r2SCAN predicts that H on As's site in Al8SbAs7 (space group F-43m) (an ordered alloy, on the 24g site with 4 Al neighbours at a mean 2.47 Å) has an unpaired-electron count n_unp at a net charge of +2 of 0.0, an unpaired-electron count n_unp at a net charge of 0 of 0.0, an unpaired-electron count n_unp at a net charge of -1 of 1 and a H site-projected magnetic moment inside the PAW augmentation sphere, defect charge -1 of 0.00 μ_B.
r2SCAN predicts that Nb at the In position in ordered In0.25Al0.75As (space group No. 215) (alloy with ordered site occupancies) (remark: the spin is unsure) has an unpaired-electron count n_unp at a net charge of +2 of 0.0, an unpaired-electron count n_unp at a net charge of +1 of 1, an unpaired-electron count n_unp at a net charge of 0 of 2, a Nb site-projected magnetic moment inside the PAW augmentation sphere, defect charge +1 of 0.76 μ_B and a Nb site-projected magnetic moment inside the PAW augmentation sphere, defect charge 0 of 1.39 μ_B.
r2SCAN predicts that Hf at the Zn position in ordered Mg0.125Zn0.875Se (space group No. 216) (chemically ordered alloy, 4b site, 4 Se neighbors, mean bond length 2.47 Å) (remark: a lower state may be missing; the spin is unsure) has an unpaired-electron count n_unp at a net charge of +2 of 0.0 and an unpaired-electron count n_unp at a net charge of +1 of 1.
r2SCAN+rVV10 predicts that O on Te's site in Mg3CdTe4 (space group P-43m) (an ordered alloy) has an unpaired-electron count n_unp at a net charge of +1 of 1, an unpaired-electron count n_unp at a net charge of 0 of 0.0, an unpaired-electron count n_unp at a net charge of -1 of 1, an unpaired-electron count n_unp at a net charge of -2 of 0.0 and an O site-projected magnetic moment inside the PAW augmentation sphere, defect charge -1 of 0.07 μ_B.
r2SCAN predicts that Co at the Ge position in α-quartz GeO2 has an unpaired-electron count n_unp at a net charge of +4 of 1, an unpaired-electron count n_unp at a net charge of +3 of 0.0, an unpaired-electron count n_unp at a net charge of +1 of 4, an unpaired-electron count n_unp at a net charge of 0 of 5, an unpaired-electron count n_unp at a net charge of -1 of 4 and an unpaired-electron count n_unp at a net charge of -2 of 3.
r2SCAN predicts that the As interstitial in ordered Mg0.25Zn0.75Se (space group No. 215) (alloy with ordered site occupancies) (remark: the spin is unsure; a lower state may be missing) has an unpaired-electron count n_unp at a net charge of +1 of 0.0, an unpaired-electron count n_unp at a net charge of 0 of 1, an unpaired-electron count n_unp at a net charge of -1 of 0.0 and an As site-projected magnetic moment inside the PAW augmentation sphere, defect charge 0 of 0.30 μ_B.
r2SCAN predicts that interstitial Pd in cubic La2O3 (space group Ia-3) (remark: the spin is unsure; a lower state may be missing; the guest may have taken a host atom's site) has an unpaired-electron count n_unp at a net charge of -2 of 0.0.
r2SCAN gives K at the Al position in ordered Ga0.125Al0.875N (space group No. 8) (chemically ordered alloy, 2a site, 4 N neighbors, mean bond length 1.90 Å) (remark: a lower state may be missing) an unpaired-electron count n_unp at a net charge of -1 of 1 and an unpaired-electron count n_unp at a net charge of -2 of 0.0.
r2SCAN+rVV10 predicts that Ge at the Zn position in ordered Mg0.5Zn0.5Se (space group No. 115) (alloy with ordered site occupancies) has an unpaired-electron count n_unp at a net charge of +2 of 0.0, an unpaired-electron count n_unp at a net charge of +1 of 1, an unpaired-electron count n_unp at a net charge of 0 of 0.0 and a Ge site-projected magnetic moment inside the PAW augmentation sphere, defect charge +1 of 0.17 μ_B.
r2SCAN+rVV10 gives Rh at the Ga position in zinc-blende GaSb (remark: the spin is unsure; a lower state may be missing) an unpaired-electron count n_unp at a net charge of 0 of 0.0.
r2SCAN gives Fe at the Y position in rhombohedral FOY (space group No. 166) an unpaired-electron count n_unp at a net charge of +3 of 2, an unpaired-electron count n_unp at a net charge of +2 of 3, an unpaired-electron count n_unp at a net charge of +1 of 4, an unpaired-electron count n_unp at a net charge of 0 of 5, an unpaired-electron count n_unp at a net charge of -1 of 4 and an unpaired-electron count n_unp at a net charge of -2 of 3.
r2SCAN gives Cr on Al's site in luzonite Ga3AlAs4 (space group P-43m) (an ordered alloy) an unpaired-electron count n_unp at a net charge of +1 of 2, an unpaired-electron count n_unp at a net charge of 0 of 3, an unpaired-electron count n_unp at a net charge of -1 of 4, an unpaired-electron count n_unp at a net charge of -2 of 5, a Cr site-projected magnetic moment inside the PAW augmentation sphere, defect charge +1 of 2.59 μ_B and a Cr site-projected magnetic moment inside the PAW augmentation sphere, defect charge 0 of 2.91 μ_B.